3C-SiC (F-43m) with As on 3.7% of the Si sites (1.8×10²¹ cm⁻³), periodic array of neutral dopants, at the undoped r2SCAN lattice, no spin-orbit coupling; LAK on r2SCAN geometries (remark: not checked against measurements); root-mean-square matrix element for electron scattering by dopants, multiplied by the cell volume, at wavevector transfer 0.96 Å⁻¹ and 0.89 eV from the band edge 16 eV Å³
non-crystalline Al$_2$O$_3$ with 7.2 surface OH groups per square nanometer, H2O adsorbed on a full inhibitor layer of aniline (bound by aniline + OH* → C6H6N* + H2O; 4.5 per nm²), 1.11 nm² periodic slab, gas held at 10 Pa; transition-state theory on HSE06-D3(BJ)//r2SCAN+rVV10 (remark: r2SCAN+rVV10 missed its lab check on layers' densities and losses; one patch of a glass that a learned potential made; the slab has a lower form); log10 of the equilibrium fractional coverage by the intact molecule at 250 °C, ignoring reactions -4.9
ZnGaInO$_4$ [P2/m], P$_{O}$ defect, ordered cation arrangement, at the O site with 2 Ga and 2 Zn nearest neighbours, mean distance 2.03 Å, net magnetization 1 μB in charge state 0 and 0 μB in charge state -1, metastable structure in charge state -1; r2SCAN (remark: one charge is never the lowest (negative U); such barriers missed their lab check, and real ones can be far lower); classical electron-capture energy barrier from the crossing of the configuration-coordinate curves, initial charge 0 0.16 eV; Marcus activation energy for electron capture by the defect in charge state 0 0.15 eV; hole capture barrier E$_b$ (classical, CCD, initial charge state q = -1) 0.30 eV; non-radiative hole-capture barrier by Marcus theory, starting from charge state -1 0.22 eV
monoclinic ZrO$_2$ [P2$_1$/c], V$_{O}$–V$_{Zr}$ complex, charge -3, spin 1/2, on the O site with 3 Zr at a mean 2.09 Å, about C1 symmetry, nucleus: Zr with 6 O at 2.04 to 2.26 Å, with the most spin; HSE06 (remark: hardly checked against measurements for such a metal; the orbital term is left out, and may be large; the isotropic part lacks core polarization); ⁹¹Zr anisotropic hyperfine coupling constant b (A∥ = a + 2b) -15.6 MHz
gas-phase reaction SiH3(NHMe) → SiH4 + HN=CH2; transition-state theory on PBE0-D3(BJ) (remark: not checked against measurements); log10 of the HPL rate constant k∞ in s⁻¹ at 200 °C -23.9; log10 of the HPL rate constant k∞ in s⁻¹ at 300 °C -17.5; log10 of the HPL rate constant k∞ in s⁻¹ at 400 °C -13.0
aqueous cleavage of the Si-N bond of Si(SiH3)(NH2)2-NHSiH3 (a cluster model of silicon-rich nitride) by H3PO4, 3 additional explicit water molecules, 1 M etchant, associative mechanism; ωB97M-V/C-PCM//B3LYP-D4 (remark: this method missed its lab check); ΔG(separated reactants → reactant complex) at 25 °C 5.6 kJ/mol; G(first intermediate, adduct) − G(separated reactants) at 25 °C -50.9 kJ/mol; free energy at 25 °C of the second activated complex (2 hydrogen transfers) relative to the sum of the individual reactant free energies -9.0 kJ/mol; Gibbs free energy of the second intermediate (adduct) relative to the separated reactants at 25 °C -30.1 kJ/mol; ΔG(separated reactants → TS3) at 25 °C with 3 H transfers in TS3 27.8 kJ/mol; Gibbs free energy of the third intermediate (adduct) relative to the separated reactants at 25 °C -28.3 kJ/mol
gas-phase reaction MoF6 + SiH(NH2)3 → MoHF5 + SiF(NH2)3, second reactant: a molecular model of a hydride on nitride; surface modeled: silicon nitride; r2SCAN-D4//ωB97X-D3(BJ) (remark: not checked against measurements); H(TS) − H(separated reactants) at 298 K on the singlet (S = 0) surface 19.3 kJ/mol
the reaction Ni(acac)* + H* → Ni* + Hacac* on Si-terminated NiSi2(111), Hacac: acetylacetone (enol), acac: acetylacetonate; harmonic transition-state theory on RPBE//rev-vdW-DF2 (remark: the barrier may be far too high, as the path may not begin at the reactant's lowest pose; only an estimate, as no saddle converged); log10 of the forward rate constant in s⁻¹ at 200 °C, per site at unit coverages 2.2; log10 of the forward rate constant in s⁻¹ at 300 °C, per site at unit coverages 4.5; log10 of the forward rate constant in s⁻¹ at 400 °C, per site at unit coverages 6.0; log10 of the reverse rate coefficient in s⁻¹ per surface site at 300 °C, for unit coverages of the reacting species 8.8
1e⁻/1H⁺ reduction of [V(OH)$_2$(H$_2$O)$_4$]⁺(aq) to [V(OH)(H$_2$O)$_5$]⁺(aq); PBE0-D3(BJ)/SMD//B3LYP-D4 with no outer waters (remark: the same calculation in ωB97M-V/SMD missed its lab check; the method's mean absolute error on like measurements is 0.38 V); standard reduction potential vs. SHE -0.38 V
the gas-phase reaction AlMe2Cl(CO) → AlMe2Cl + CO; a collision-limit estimate on ωB97M(2)//PBE0-D3(BJ) (remark: not checked against measurements; at the collision or kT/h limit); maximum possible log10 k∞ at 200 °C, k∞ in s⁻¹ 13.0
In-P bond breaking by H2O in the water-solvated In(OH)$_2$(H$_2$O)-PH$_2$ cluster model of InP, +2 explicit H2O, pure H2O, hydrolysis; DLPNO-CCSD(T)/CBS//B3LYP-D4 plus ωB97M-V/SMD solvation (remark: this method missed its lab check; includes the metal's uptake of water; the metal may hold too few waters); ΔG(separated reactants → reactant complex) at 25 °C 5.2 kJ/mol; ΔG(TS1) vs. separated reactants (H transfer, 25 °C) 100.7 kJ/mol; free energy of the intermediate with respect to the isolated reactants at 25 °C (bond unbroken, no new group on the metal center except water) 37.9 kJ/mol; ΔG$_{TS2}$ relative to the free reactants (In-P breaking, T = 25 °C) 48.8 kJ/mol; Gibbs free energy of the product complex relative to the separated reactants at 25 °C 45.7 kJ/mol
the reaction Ir(CH2CHCH2)2(CH2CHCH)* → Ir(CH2CHCH2)2* + CH2CHCH* on Ir(111); harmonic transition-state theory on rev-vdW-DF2 (remark: this method missed its lab check on barriers); log10 of the forward rate constant in s⁻¹ at 200 °C 9.1; log10 of the forward rate constant in s⁻¹ at 300 °C 10.0; log10 of the forward rate constant in s⁻¹ at 400 °C 10.6; log10 of the reverse rate coefficient in s⁻¹ per surface site at 300 °C, for unit coverages of the reacting species 4.5
amorphous In-Ga-Zn-O (In:Ga:Zn = 2:2:1), O atom (bonded to 3 In and 1 Zn; 2.71 Å from the defect) at interstitial H (charge -1; as H on metal; nearest metals Zn at 1.9 Å, In at 1.9 Å, In at 2.1 Å, In at 3.2 Å and In at 3.3 Å); HSE06 on r2SCAN geometries (remark: such values missed their lab check; a learned potential made the glass; usually not the lowest form at this charge); ¹⁷O quadrupole coupling constant (C_Q) 2.04 MHz
Ni2Si [Pnma], interstitial Cl; LAK + defect scattering theory (remark: not checked against measurements); direction-averaged residual resistivity per atomic percent in the dilute limit 35.6 μΩ cm per at.%
gaseous C6H6N (SMILES Nc1cc[c]cc1); ωB97M-V//ωB97X-D3(BJ) (remark: not checked against measurements); EA (adiabatic) 1.03 eV
borophosphosilicate glass with three B and two P to 14 Si (modelled as Si28B6P4O75), reaction P=O + HF → P(F)-OH of one molecule with one P=O bond, at one 1.45 Å bond picked as typical, with the attacked P bonded to O at 1.45, O at 1.54, O at 1.57 and O at 1.60 Å, and the double bond's O to 1 P; r2SCAN+rVV10 (remark: barely checked against measurements; the glass is a bond-switching model; other bonds change too; probably about 0.2 eV too low, to judge by coupled cluster on molecules; the highest of 2 saddles); energy of the transition state with respect to the separated reactants (free molecule and glass) 0.28 eV; barrier to reaction from the molecule's energetically most favourable state beside the bond 0.56 eV
gas-phase reaction Co(acac)(CO)2 + H2 → CoH(CO)2 + Hacac, acac: acetylacetonato; transition-state theory on ωB97M(2)//PBE0-D3(BJ) (remark: not checked against measurements; the saddle lies below the separated products; a ground state's spin is unsure; oxidative addition wasn't searched); log10 of the pseudo-first-order rate constant in s⁻¹ at 100 Pa of co-reactant and 200 °C -9.9; log10 of the pseudo-first-order rate constant in s⁻¹ at 100 Pa of co-reactant and 300 °C -6.3; log10 of the pseudo-first-order rate constant in s⁻¹ at 100 Pa of co-reactant and 400 °C -3.8
gas-phase reaction e + RuH$_2$(PF$_3$)$_4$ → PF$_3$⁺ + RuH$_2$(PF$_3$)$_3$ + 2e; r2SCAN-D4//ωB97X-D3(BJ) (remark: not checked against measurements); thermochemical threshold E$_{th}$(0 K) 13.01 eV
gas-phase dissociative ionization e⁻ + BH2(OEt) → BH2⁺ + OEt + 2 e⁻; ωB97M-V//ωB97X-D3(BJ) (remark: not checked against measurements; a structure keeps a stray imaginary mode); thermochemical threshold E$_{th}$(0 K) 14.15 eV
amorphous SiBCN containing 8 atomic percent hydrogen (modeled as Si$_{28}$B$_{24}$N$_{54}$C$_8$H$_{10}$), reaction Si-C + NH3 → Si-NH2 + H-C of one molecule with one Si-C bond, scission of a representative 1.82 Å bond, with 3 N and 1 C around the attacked silicon and 2 B and 2 Si around the leaving carbon, whose other bonds lie 104°, 111° and 119° from it; r2SCAN+rVV10 (remark: this method missed its lab check on reaction energies; the glass is a bond-switching model; other bonds change too; this glass's gap and easiest reactions may be those of defects); Gibbs free energy of reaction at 25 °C with each gas at 1 bar 7.24 eV; Gibbs free energy of reaction at 400 °C with each gas at 1 bar 7.96 eV; Gibbs free energy of reaction at 900 °C with each gas at 1 bar 8.90 eV
reaction of [SnF$_2$(OH)$_4$]²⁻ with HF in water to give [SnF$_3$(OH)$_3$]²⁻ and H$_2$O; ωB97M-V/SMD//B3LYP-D4 with 12 explicit outer waters plus a DLPNO-CCSD(T) correction found without them (remark: not checked against measurements, and ωB97M-V/SMD's mean absolute error on binding constants is 1.8 log units); decimal logarithm of the equilibrium constant K at 25 °C 5.4
freestanding (11$\bar{2}$0)-oriented film of wurtzite ZnO (P63mc, 14 cation layers thick), adsorbate-free; r2SCAN+rVV10 (remark: not checked against measurements); average Bader charge per cation in cation layer 1 from each surface, both sides averaged 1.22 e; average Bader charge per cation in cation layer 2 from each surface, both sides averaged 1.26 e; average Bader charge per cation in cation layer 3 from each surface, both sides averaged 1.26 e; average Bader charge per cation in cation layer 4 from each surface, both sides averaged 1.27 e; average Bader charge per cation in cation layer 5 from each surface, both sides averaged 1.27 e; average Bader charge per cation in cation layer 6 from each surface, both sides averaged 1.27 e
dissociation of NbOF into NbF and O in the gas phase; CCSD(T)//ωB97X-D3(BJ) (remark: not checked against measurements; some of this molecule's thresholds have a large triples correction); bond strength (BDE, 0 K) 7.62 eV
non-crystalline HfO$_2$ with 6.7 surface OH groups per square nanometer, reaction O-H* + Hf(NMe2)4 → O-Hf(NMe2)3* + HNMe2 (Hf(NMe2)4 = tetrakis(dimethylamido)hafnium) at a full inhibitor layer of hexanethiol (bound by HexSH + OH* → C6H13S* + H2O; 4.2 per nm²), less one molecule per cell,, 1.19 nm² periodic slab, gas held at 10 Pa; transition-state theory on ωB97M-V//r2SCAN+rVV10 (remark: not checked against measurements; an unconfirmed saddle; one patch of a glass that a learned potential made; the separated products may be too high; with estimated vibrations); log10 of the net turnover frequency in s⁻¹ at 150 °C, neglecting competing reactions -12.0; log10 of the net turnover frequency in s⁻¹ at 250 °C, neglecting competing reactions -10.8; log10 of the net turnover frequency in s⁻¹ at 350 °C, neglecting competing reactions -10.0
SrF2(111), reaction Sr(acac)* + F* + Hacac(g) → Sr(acac)2* + HF(g) at a top Sr atom (originally bonded to 7 F), 1.29 nm² cell; RPBE//r2SCAN+rVV10 (remark: not checked against measurements; crowded by its periodic images); ΔE of ligand uptake 1.41 eV
the gas-phase dissociation SnH3(SiMe3)⁻ → SnH2(SiMe3)⁻ + H; ωB97M-V//ωB97X-D3(BJ) (remark: not checked against measurements; the ion is at best metastable); ΔE of dissociation at 0 K 0.83 eV
wurtzite AlN, H$_{i}$ defect, charge 0, spin 1/2, about C3v symmetry, nucleus: N with 4 Al at 1.88 to 1.92 Å and 1 H at 2.11 Å, 2.11 Å from the atom with the most spin, mean of 3 alike; r2SCAN on HSE06 geometries (remark: this charge is never the stable one); ¹⁴N nuclear quadrupole coupling constant 0.19 MHz; net unpaired spin inside the atomic Voronoi polyhedron 0.066 electrons
the reaction Mo(C2H5)Cp2Cl* + H* → MoCp2Cl* + C2H6* on Mo(110); r2SCAN+rVV10//rev-vdW-DF2 (remark: this method puts whole depositions too far uphill); surface reaction energy ΔE, each adsorbate in its own cell 0.25 eV
gaseous MoOBr3⁻, triplet, anion of: tribromooxomolybdenum; ωB97X-D3(BJ); ZPVE 0.148 eV; harmonic frequency of the softest vibrational mode 48 cm⁻¹; ω$_{max}$ (harmonic) 1042 cm⁻¹
Ga/Gd co-substituted wurtzite AlN with cation-site fractions of 16.7% Ga and 16.7% Gd, zero stress, one Al$_{32}$Ga$_8$Gd$_8$N$_{48}$ special quasirandom structure (SQS); r2SCAN+rVV10; √(C$_{33}$^D/ρ) 8.08 km/s
the reaction SiHCl* → SiH* + Cl* on W(110); optB88-vdW//rev-vdW-DF2 (remark: not checked against measurements); surface reaction energy ΔE, each adsorbate in its own cell -0.83 eV
the aqueous conversion of C6H7O7⁻ (singlet, protonated at alcohol O and carboxyl O ×2) to C6H7O7⁻ (singlet, closed by a hydrogen bond from an acidic OH to another of its oxygens, protonated at alcohol O and carboxyl O ×2), ligand, in any protonation state: citrate; PBE0-D3(BJ)/SMD//B3LYP-D4 with no outer waters (remark: not checked against measurements); standard free energy change ΔG° at 25 °C -27.2 kJ/mol